{"compound": "BiAlS3", "space_group": "P21/m", "method": "DFT-PBEsol", "shear sound speed (polycrystalline) [km s⁻¹]": 2.129, "Debye temperature Θ_D from the average sound velocity [K]": 248.7}
{"compound": "ZnCuP2O7", "space_group": "P1", "method": "DFT-PBEsol", "shear sound speed (polycrystalline) [km s⁻¹]": 3.254, "Debye temperature Θ_D from the average sound velocity [K]": 485.5}
{"compound": "ordered In0.6Ga0.4P", "space_group": "I-4m2", "method": "DFT-PBEsol", "shear sound speed (polycrystalline) [km s⁻¹]": 2.894, "Debye temperature Θ_D from the average sound velocity [K]": 336.6}
{"compound": "CuNbGe", "space_group": "I4/mmm", "method": "DFT-PBEsol", "shear sound speed (polycrystalline) [km s⁻¹]": 3.166, "Debye temperature Θ_D from the average sound velocity [K]": 431.3}
{"compound": "PdPtAu2Cu2In2", "space_group": "C222", "method": "PET-MAD-S 1.6 (machine-learned potential)", "shear sound speed (polycrystalline) [km s⁻¹]": 1.479, "Debye temperature Θ_D from the average sound velocity [K]": 197.4}
{"compound": "Na2Au2Ba2Te3Se", "space_group": "P1", "method": "PET-OMat-S (machine-learned potential)", "shear sound speed (polycrystalline) [km s⁻¹]": 1.206, "Debye temperature Θ_D from the average sound velocity [K]": 122.8}
{"compound": "MoSiGe", "space_group": "P3212", "method": "MACE-MPA-0 (machine-learned potential)", "shear sound speed (polycrystalline) [km s⁻¹]": 4.073, "Debye temperature Θ_D from the average sound velocity [K]": 553.4}
{"compound": "Ga2Al2P3Sb", "space_group": "Amm2", "method": "DFT-PBEsol", "shear sound speed (polycrystalline) [km s⁻¹]": 3.323, "Debye temperature Θ_D from the average sound velocity [K]": 390.9}